Compound  Space group  Case  Method  Remark  Result  measured
CuO  -  sheet  HSE  doubtful: this k-mesh is coarse for a metal  work function 4.92 eV  -
ZrTaWC3  P-3m1, #164  -2.4% uniaxial strain along [1-100]  rSCAN  -  density of electronic states g(E) within roughly 0.4 eV on either side of the Fermi level 0.303 states/eV per atom  -
La4AgAuCu2Se8  P2, #3  +3% uniaxial strain along [010]  GGA-PBEsol  -  strain energy 2.199 meV/atom; uniaxial stress (tension positive) 1.025 GPa  -
Sc2InAl3Mg3O12  Cm, #8  +1.5% biaxial strain in the (001) plane  r²SCAN  -  maximum first-shell bond length around oxygen 2.197 Å; ε⊥ (normal to the (001) plane) -1.290 %  -
L21 CrCo2Si  -  -  GGA-PBEsol  -  cell parameter a 5.580 Å; calculated density 7.568 g/cm^3; mean nearest-neighbour distance 2.416 Å  -
Ge-IV  -  -  GFN1-xTB (tight binding)  -  density of electronic states g(E) within roughly 0.2 eV on either side of the Fermi level 0.168 states/eV per atom; GH 33.33 GPa; polycrystalline Young's modulus (Hill) 85.01 GPa; relative energy vs. the P63/mmc polymorph 131.5 meV/atom  Ge (Fd-3m): shear modulus 53.82 GPa (298 K, quasi-isotropic), Young's modulus 130 GPa
CdZnO2  P3m1, #156  +3% biaxial strain in the (0001) plane  r²SCAN  -  cell parameter a 3.497 Å; lattice constant c 10.90 Å; calculated density 6.034 g/cm^3; mean nearest-neighbour distance 2.053 Å; shortest Zn–neighbor distance in the first coordination shell 1.955 Å; maximum first-shell bond length around zinc 2.075 Å  -
CaCl2-type CaBr2  -  -0.5% uniaxial strain along [010]  GLLB-SC  -  theoretical Eg (direct) 8.266 eV  -
Ba2PbZrO6  P4/mmm, #123  -  MACE-MPA-0 (machine-learned potential)  -  enthalpy of formation -2.61 eV atom⁻¹  -
Au3Ag2In2Sn3  C2/m, #12  -  PET-OMat-S (machine-learned potential)  -  enthalpy of formation -0.03 eV atom⁻¹  -
SiC  P6_3mc, #186  +1.6% biaxial strain in the (0001) plane, other dimensions held  GGA-PBE  -  mean nearest-neighbour distance 1.907 Å; shortest C–neighbor distance in the first coordination shell 1.905 Å; maximum first-shell bond length around carbon 1.921 Å  -
TiSiO4  Cmmm, #65  -  MACE-MPA-0+D3(BJ) (machine-learned potential)  -  GH 158.1 GPa; polycrystalline Young's modulus (Hill) 395.0 GPa  -
Rb4Sb3Br3  Cm, #8  -  GGA-PBE  -  average volume per atom 43.2 Å3/atom  -
BiNbTe4  P2_1/m, #11  at 1 GPa  rev-vdW-DF2  -  density of electronic states g(E) within roughly 0.4 eV on either side of the Fermi level 0.641 states/eV per atom  -
orthorhombic tridymite (SiO2)  C2221  -  GGA-PBE  -  average electron effective mass 0.55 mₑ  SiO2 (amorphous): electron mass 0.5 m_e (film, tunnelling effective mass, thermally grown thin oxide, Fowler-Nordheim tunnelling)
CdTe5  Pmna, #53  -  PBE+D3(BJ)  -  maximum first-shell bond length around cadmium 3.076 Å  -